First-principles data

## SrCuCo2F8 (strontium copper cobalt fluoride) (No. 65)
HISS results
largest atomic spin magnetic moment: 2.744 Bohr magnetons

## θ-Al2O3, Mo at the Al position (Mo(Al)) (6-fold site), 1 out of 12
B1WC results
remark: doubtful: differences from other cells or methods may come from unequal k-meshes, smearings or other settings
largest atomic spin magnetic moment: 2.502 Bohr magnetons

## Na2CuF4 (sodium copper fluoride) (No. 14), (010) surface plane, t_film = 13.8 Å
DFT-LDA results
largest atomic spin magnetic moment: 0.658 Bohr magnetons

## U2O2Te (No. 139)
HISS results
largest atomic spin magnetic moment: 2.066 Bohr magnetons

## (11-20) double perovskite La2FeCoO6 surface (No. 148), t_film = 10.9 Å
r²SCAN+rVV10 results
largest atomic spin magnetic moment: 3.854 Bohr magnetons

## PbRuTeO6 (No. 149)
r2SCAN meta-GGA results
largest atomic spin magnetic moment: 1.486 Bohr magnetons

## InHS (No. 2), neutral H vacancy (V(H)), 24-atom supercell
rVV10 results
remark: doubtful
largest atomic spin magnetic moment: 0.889 Bohr magnetons

## CuTa2O6 (copper tantalum oxide) (No. 2)
rMS-RPBEl results
remark: not the ground state
largest atomic spin magnetic moment: 0.678 Bohr magnetons

## CsFe2S3 (cesium iron sulfide) (No. 12), neutral Cs vacancy (V(Cs)), 24-atom supercell
HSEsol results
remark: doubtful
largest atomic spin magnetic moment: 3.080 Bohr magnetons

## HfV2O6 (hafnium vanadium oxide) (No. 12)
HSE06 hybrid DFT results
largest atomic spin magnetic moment: 0.790 Bohr magnetons

## Fr2PdBr6 (francium palladium bromide) (No. 225), Co at the Pd position (Co(Pd)), 1 out of 4
DD-r²SCANH results
remark: doubtful
largest atomic spin magnetic moment: 0.113 Bohr magnetons

## GdLuO3 (gadolinium lutetium oxide) (No. 62)
HISS results
largest atomic spin magnetic moment: 6.922 Bohr magnetons

## MnCr2Se4 (manganese chromium selenide) (No. 2)
r2SCAN meta-GGA results
largest atomic spin magnetic moment: 4.174 Bohr magnetons

## Cs2CrHg2Br4 (I4/mmm)
r2SCAN meta-GGA results
largest atomic spin magnetic moment: 3.622 Bohr magnetons

## IrF4 (iridium fluoride) (No. 43)
HSE06 hybrid DFT results
largest atomic spin magnetic moment: 0.567 Bohr magnetons

## ScCoPtGa (F-43m), (110) surface, 6.5 Å film
DFT (PBEsol) results
remark: doubtful
largest atomic spin magnetic moment: 0.000 Bohr magnetons